orthorhombic ZrSnS3 (space group Pnma) by HSE06 + SOC -> ni(900 K) 1.5e+16 cm^-3
triclinic ZnGaAlTe2Se2 (space group P1), valence-band holes by HSE06 + SOC -> Seebeck coefficient (1e+18 cm⁻³ doping, 300 K) 443 uV/K, Seebeck coefficient (1e+19 cm⁻³ doping, 300 K) 253 uV/K, Seebeck coefficient (1e+20 cm⁻³ doping, 300 K) 105 uV/K, Seebeck coefficient (1e+21 cm⁻³ doping, 300 K) 49 uV/K
tetragonal AgCd2InS4 (space group I-42m), calculated at 300 K by r2SCAN+rVV10 -> 50% quantile of the κL-weighted phonon frequency distribution for a 100 nm grain size 41 cm^-1, 90% quantile of the κL-weighted phonon frequency distribution for a 100 nm grain size 104 cm^-1
tetragonal SrTiN2 (space group P4/nmm) by r2SCAN + SOC (remark: The undoped crystal's own electrons and holes change the coefficient by 10 μV/K or more up to 10¹⁸ per cm³ at 900 K, and the second set's often at heavier doping and lower temperature too. Those values hang on the gap, and on giving electrons and holes the same relaxation time. r2SCAN usually makes a gap too narrow. HSE06 gives these bands a gap of 1.94 eV) -> intrinsic Seebeck coefficient along the a axis at 600 K -377 uV/K, intrinsic Seebeck coefficient along the a axis at 900 K -235 uV/K, Seebeck coefficient along c at zero doping and T = 600 K 1294 uV/K, Seebeck coefficient along c at zero doping and T = 900 K 952 uV/K
fresnoite (Ba2TiSi2O8) by r²SCAN -> Kurtz–Perry effective second-harmonic generation coefficient dKP 2.98 pm/V, d_max for E(2ω) ∥ E(ω) 3.43 pm/V, Miller's delta 0.295 pm/V
cubic Zn4P6ON12 (space group I-43m), valence-band holes by HSE06 + SOC -> (S²σ/τ)_max at T = 300 K 24 ×10¹⁰ W/(m K² s), (S²σ/τ)_max at T = 600 K 35 ×10¹⁰ W/(m K² s), (S²σ/τ)_max at T = 900 K 40 ×10¹⁰ W/(m K² s)
cubic Li2ZnCl4 (space group Fd-3m), electrons in the conduction band by r2SCAN + SOC -> Seebeck coefficient (1e+18 cm⁻³ doping, 900 K) -563 uV/K, Seebeck coefficient (1e+19 cm⁻³ doping, 900 K) -367 uV/K, Seebeck coefficient (1e+20 cm⁻³ doping, 900 K) -190 uV/K
Au2InGaO6 (space group C2/c), at 300 K by r²SCAN -> 50% quantile of the κL-weighted phonon frequency distribution for a 100 nm grain size 80 cm^-1, 90% quantile of the κL-weighted phonon frequency distribution for a 100 nm grain size 211 cm^-1